## intermetallic CaAg₃Ga₂ [P6/mmm, No. 191]
DFT-PBEsol results
near-Fermi-level density of states (DOS, window half-width ≈ 0.4 eV): 0.389 states/eV per atom

## intermetallic Ru₉Ir₇ [P3m1, No. 156]
vdW-DF-cx results
near-Fermi-level density of states (DOS, window half-width ≈ 0.4 eV): 0.930 states/eV per atom

## intermetallic Sr₂Ni₄Ga₃Sn [C222, No. 21]
DFT-HSE06 results
near-Fermi-level density of states (DOS, window half-width ≈ 0.4 eV): 0.418 states/eV per atom

## W4Ir5Zn [P4/mmm], neutral C interstitial, 40-atom cell
EV93 results
near-Fermi-level density of states (DOS, window half-width ≈ 0.4 eV): 0.458 states/eV per atom

## WMoSiGe₃ [Cm, No. 8], neutral vacant Ge site (next to 3 Ge, 3 Mo, 2 Si and 2 W), cell size N_atoms = 36
DFT-r2SCAN results
near-Fermi-level density of states (DOS, window half-width ≈ 0.4 eV): 0.333 states/eV per atom

## Nb₅V₃C₃N₅ [P3m1, No. 156], Hf substituting for Nb (site 1 of 5), Hf doping level: 20%
DFT (LDA) results
near-Fermi-level density of states (DOS, window half-width ≈ 0.4 eV): 0.582 states/eV per atom

## Mg7Sc7PSe13 [R3]
DFT-r2SCAN results
near-Fermi-level density of states (DOS, window half-width ≈ 0.4 eV): 0.502 states/eV per atom

## zirconium molybdenum nitride (ZrMoN₂) [R-3, No. 148], neutral vacant Zr site (site 2 of 2), cell size N_atoms = 48
DFT-PBEsol results
near-Fermi-level density of states (DOS, window half-width ≈ 0.4 eV): 0.341 states/eV per atom

## intermetallic Hf₄IrPd [P4/mcc, No. 124], Ni substituting for Pd, 1-in-4 replacement
DFT (LDA) results
near-Fermi-level density of states (DOS, window half-width ≈ 0.4 eV): 1.116 states/eV per atom

## intermetallic SrCa₂Cu₂ [Cc, No. 9], neutral antisite Cu on the Ca sublattice (3-fold site), cell size N_atoms = 30
DFT-PBEsol results
near-Fermi-level density of states (DOS, window half-width ≈ 0.4 eV): 0.634 states/eV per atom

## In3Ga2Te5 [C2/m], Fe substituting for Ga, 1 in 6
DFT-PBEsol results
near-Fermi-level density of states (DOS, window half-width ≈ 0.4 eV): 0.444 states/eV per atom
degree of spin polarisation around EF: -14.90 %
total magnetization of the cell: 2.282 μB
largest local magnetic moment (spin contribution): 2.404 μB

## B1 scandium monosulphide
TPSS results
near-Fermi-level density of states (DOS, window half-width ≈ 0.4 eV): 0.518 states/eV per atom

## TiTa2NbC3 [R3m], neutral Ta-on-Nb antisite, 28-atom cell
DFT-PBEsol results
near-Fermi-level density of states (DOS, window half-width ≈ 0.4 eV): 0.466 states/eV per atom

## ScHfGa6 [P4/mmm], neutral Ga vacancy (next to 8 Ga and 4 Hf), 32-atom cell
HISS results
near-Fermi-level density of states (DOS, window half-width ≈ 0.4 eV): 0.271 states/eV per atom

## Hf₃GeN₂ [P6₃/mmc, No. 194], neutral Hf self-interstitial, cell size N_atoms = 48
mBEEF results
near-Fermi-level density of states (DOS, window half-width ≈ 0.4 eV): 0.316 states/eV per atom

## lanthanum manganese iridium phosphide (La₂MnIr₃P₄) [P-4m2, No. 115], neutral antisite Mn on the P sublattice (site 1 of 3), cell size N_atoms = 30
DFT-r2SCAN results
near-Fermi-level density of states (DOS, window half-width ≈ 0.4 eV): 0.461 states/eV per atom
degree of spin polarisation around EF: 7.21 %
total magnetization of the cell: 13.39 μB
largest local magnetic moment (spin contribution): 3.587 μB